Simulation summary

(101)-oriented alpha-cristobalite SiO2 with 4.9 Q3 Si-OH surface sites per nm², band of the bend of OH bonded to Hf and Zr (the highest in wavenumber of 3 such; one mode per cell) at the reacting site after the step Zr-O-H* + HfCl4 → Zr-O-HfCl3* + HCl (earlier: ZrCl4 binds at O-H and loses Cl as HCl, then H2O replaces the grafted group's Cl with OH, releasing HCl (three times)), cell area 1.6 nm²; rev-vdW-DF2 (remark: not checked against measurements; the product may have lower forms); IR band intensity per simulation cell (electric field along the surface normal): 31 km/mol